Crystal	Space group	Case	Method	Mean density of states in a window of roughly ±0.2 eV centred on E_F [states/eV per atom]
Au₄Nb	I4/m	-	vdW-DF-cx	0.963
Si2CGe	P-4m2	-1.5% uniaxial strain along [100], other dimensions held	optB88-vdW	0.059